Computed values

compound	case	functional	remark	In 3d core-level binding energy shift relative to the In average in the defect-free film [eV]
a-InGaZnO4 cooled at a rate of 3 × 10¹² K/s	In atom (neighbours O at 2.13, 2.16, 2.16, 2.17, 2.25 and 2.27 Å; nearest metal Zn at 3.00 Å; 2.47 Å from the defect) at interstitial H (charge +1; as a hydroxyl; nearest metals Zn at 2.3 Å, Ga at 2.4 Å, In at 2.5 Å, In at 2.8 Å and Zn at 3.0 Å)	r2SCAN ΔSCF	not checked against measurements; a learned potential made the glass; includes a lasting rearrangement of the glass; without the cell's charged background, about 0.2 eV higher per unit of positive charge	-0.16